Simulation summary

β-Si3N4(0001) (NH2: 6.0 nm⁻², NH: 6.0 nm⁻²), band of the symmetric C-H stretch of CH3 bonded to C (3 modes per cell) at the reacting site after the step N-H* + Hf(NEtMe)4 → N-Hf(NEtMe)3* + HNEtMe, 1.5 nm² supercell; r²SCAN+rVV10 (remark: not checked against measurements; the product may have lower forms); absolute IR intensity A per cell (E-field perpendicular to the surface): 25 km/mol
amorphous In-Ga-Zn oxide (In:Ga:Zn = 3:1:1), Zn atom (bonded to 4 O; 3.74 Å from the defect) at an O vacancy (charge 0; the missing O was bonded to 2 In and 1 Zn; nearest metals In at 1.3 Å, In at 2.2 Å, Zn at 2.8 Å, Ga at 3.2 Å and In at 3.5 Å); LAK on r²SCAN geometries (remark: such values missed their lab check; a learned potential made the glass; includes a lasting rearrangement of the glass); ⁶⁷Zn C_Q: 27.4 MHz
amorphous SiO2 film surface with an areal OH density of 4.1/nm², reaction O-H* + MoO2Br2 → O-MoO2Br* + HBr at a full inhibitor layer of bis(dimethylamino)dimethylsilane (bound by SiMe2(NMe2)2 + H* → SiC4H12N* + C2H7N; 2.1 per nm²), 1.45 nm² surface unit cell; HSE06-D3(BJ)//r²SCAN+rVV10 (remark: not checked against measurements; an unconfirmed saddle; one patch of a glass that a learned potential made; the slab has a lower form); energy of the transition state with respect to the separated reactants: 0.01 eV; E_TS − E_IS, with the adsorbed state as initial state (IS): 0.82 eV; E_TS(inhibited) − E_TS(uninhibited), each at its best site: 0.06 eV
short-circuited CoSi2(111)/ZnO(0001)/CoSi2(111) capacitor with a wurtzite film and Si-terminated electrodes, 8 cation planes thick, fluorite-type CoSi2 strained to fit the film, abrupt single-domain model, at the interface that the polarization points toward; r²SCAN+rVV10 (remark: not checked against measurements; an electrode reconstructed); interlayer spacing between the last cation layer of the film and the first electrode layer: 2.12 Å; buckling of the first electrode layer: 0.08 Å; total Bader charge in the interface-side half of the electrode slab: -1.45 e/nm²; average Bader charge of the film's outermost O atoms: -1.25 e; z(outermost O) − z(outermost cations) in the film (z pointing outward): -0.65 Å